Calculations on CaIrPtGe$_{2}$ (P4/nmm, tetragonal) with HSE06 yield a ΔH$_{f}$ of -0.84 eV/atom.

Calculations on Sc$_{4}$Ir$_{2}$CoNi (R$\bar{3}$m, rhombohedral) (2/2 SL) with MACE-MPA-0 (machine-learned potential) yield a ΔH$_{f}$ of -0.75 eV/atom.